First-principles data

* amorphous-phase HfO2, θ(F) = 6.7 nm⁻², reaction Hf* + 4 F* + 2 NH3(g) → Hf vacancy + HfF4(NH3)2(g) at a top Hf atom (originally bonded to 5 F and 1 O), simulation cell with a 1.19 nm² cross-section parallel to the surface: HSE06-D3(BJ)//r²SCAN+rVV10 (remark: not checked against measurements; one patch of a glass that a learned potential made; the surface is metastable, as it has a lower form) overall ΔE per removed atom 2.08 eV